Calculated properties

Task: estimate the r²SCAN+rVV10+SOC result for monoclinic Ba$_{2}$YS$_{3}$ (C2/m, No. 12).
Answer: density of states within about 0.4 eV of the Fermi level 0.313 states/eV per atom

Q: What does r²SCAN+rVV10 give for monoclinic La$_{3}$Co$_{2}$Sn$_{7}$ (P2/m, No. 10)?
A: The density of states within about 0.4 eV of the Fermi level is 0.606 states/eV per atom.

Q: What does r²SCAN give for a neutral N monovacancy (next to 3 Hf and 3 V) in rhombohedral HfZr$_{2}$V$_{2}$N$_{5}$ (R$\bar{3}$m, No. 166) (40-atom supercell)?
A: The density of states within about 0.4 eV of the Fermi level is 0.503 states/eV per atom, the spin polarisation near the Fermi level is 41.91 %, the net spin moment of the cell is 13.55 μB and the largest spin moment on one atom is 1.682 μB.

Q: What does PBEsol give for a neutral O monovacancy in cubic Y$_{3}$ZrO (Pm$\bar{3}$m, No. 221) (40-atom supercell)?
A: The density of states within about 0.4 eV of the Fermi level is 1.120 states/eV per atom.

Q: What does r²SCAN+rVV10 give for a neutral Al antisite on the Si site in cubic Co$_{2}$Al$_{3}$Si (Fd$\bar{3}$m, No. 227) (24-atom supercell)?
A: The density of states within about 0.4 eV of the Fermi level is 0.271 states/eV per atom.

Task: estimate the HSE06 result for In2AlSb3 (Pmmn).
Answer: density of states within about 0.4 eV of the Fermi level 0.266 states/eV per atom

Task: estimate the rev-vdW-DF2 result for Br substituting for Te (site 1 of 2) in trigonal Hf$_{4}$SnSe$_{8}$Te$_{2}$ (P3m1, No. 156) (1 out of 6).
Answer: density of states within about 0.4 eV of the Fermi level 0.186 states/eV per atom

Task: estimate the rVV10 result for Sc substituting for Hf (next to 3 Se and 3 Te) in trigonal Hf$_{3}$TiSe$_{4}$Te$_{4}$ (P3m1, No. 156) (1 out of 9).
Answer: density of states within about 0.4 eV of the Fermi level 0.346 states/eV per atom

Q: What does rev-vdW-DF2 give for 4H(b)-tantalum diselenide?
A: The density of states within about 0.4 eV of the Fermi level is 0.549 states/eV per atom.

Q: What does mBEEF give for a neutral Pd monovacancy in tetragonal LaIrPdGa$_{2}$ (P4/nmm, No. 129) (30-atom supercell)?
A: The density of states within about 0.4 eV of the Fermi level is 0.646 states/eV per atom.

Task: estimate the LDA result for Sb substituting for Se in tetragonal Cu$_{2}$PdGeSe$_{4}$ (I$\bar{4}$2m, No. 121) (1 out of 16).
Answer: density of states within about 0.4 eV of the Fermi level 0.516 states/eV per atom

Q: What does r²SCAN+SOC give for Sr substituting for Yb in hexagonal YbOs$_{2}$ (P6$_{3}$/mmc, No. 194) (1 out of 12)?
A: The density of states within about 0.4 eV of the Fermi level is 2.982 states/eV per atom.